Simulation summary

crystal & system & functional & remark & equilibrium length of the product's new Al-F bond [angstrom] \\
\hline
a-Al2O3 with 7.2 F atoms/nm² & etch step *AlF + HF(g) → *AlF-F + H (on 1 O) (HF splitting its H-F bond), at a site with one Al that starts bonded to F at 1.78, O at 1.80, O at 1.88, O at 1.88 and O at 1.88 Å, 1.11 nm² cell & r²SCAN+rVV10 & a surface atom is also pulled from its site; one patch of a glass that a learned potential made; one site of one small amorphous model; the surface is metastable, as it has a lower form & 1.64 \\